Simulation summary

Compound & System & Theory & Remark & Mean energy of the majority-spin Re d level in the valence band above the valence band edge [eV] & Bottom of the majority-spin Re d level in the valence band (above the valence band edge) [eV] & Upper edge of the majority-spin Re d band in the valence band, relative to the VBM [eV] & Fractional occupation of the majority-channel Re d level in the valence band [%] & Share on Re of the majority-spin Re d level in the valence band [%] \\
\hline
HfS2 (P-3m1) with 4.17% of the Hf sites occupied by Re (6.2×10²⁰ cm⁻³) & layered crystal in bulk form, neutral dopant superlattice, r2SCAN+rVV10 cell parameters of the undoped host, SOC excluded & TASK on r2SCAN+rVV10 geometries & not checked against measurements & -0.12 & -0.26 & 0.01 & 100 & 42 \\